With mBEEF, we obtain for the (11-20) surface of CeAgGe (P63mc) (9.0 Å film) a highest spin moment of any atom of 1.006 μB.
With r2SCAN, we obtain for Cu4Zn2TiGeS8 (Pm) an E_f of -0.74 eV atom⁻¹.
With HSE12, we obtain for a neutral Li interstitial in Cu2HfAs2 (P-3m1) (30-atom simulation cell) a DOS within ~0.4 eV of EF of 0.168 states/eV per atom.
Calculations on the (10-10) surface of Y2CuAl3 (P63/mmc) (t_film = 14.3 Å) with r2SCAN yield a calculated bandgap of 0.00 eV.
With PET-OMat-S (machine-learned potential), we obtain for CrIrGa2 (Fm-3m) a polycrystalline P-wave velocity of 4.282 km/s, a transverse acoustic velocity vT in polycrystalline form of 2.009 km/s and a θD^el of 277.5 K.
Calculations on the (11-20) surface of Co3PdNi2 (P-6m2) (6.3 Å film) with PET-OMat-S (machine-learned potential) yield a surface formation energy of 2.08 J m-2.
With r2SCAN, we obtain for the (101) surface of Sc5Ru4Ga (P4/mmm) (9.4 Å film) a surface formation energy of 2.17 J m-2.
With r2SCAN, we obtain for Zr6AuAg (I4/mmm) a DOS within ~0.2 eV of EF of 0.745 states/eV per atom.
Calculations on the (100) surface of SrCo2GeP (I4mm) (7.5 Å film) with PET-OMat-S (machine-learned potential) yield a surface formation energy of 1.14 J m-2.
With rVV10, we obtain for Li2ReI6 (P-31m) (remark: not the ground state; doubtful) a CBM effective mass of 0.87 m₀.
With MACE-MPA-0+D3(BJ) (machine-learned potential), we obtain for a neutral Al-on-Sb antisite (next to 4 Ga) in Ga3AlAs2Sb2 (Pm) (32-atom cell, from the pure elements) an energy of formation of 1.15 eV.
Calculations on Gd substituting for Bi in rhombohedral Bi2Se3 (R-3m) (1 in 14) with HSE06+D3(BJ) yield a substitutional energy of -4.06 eV.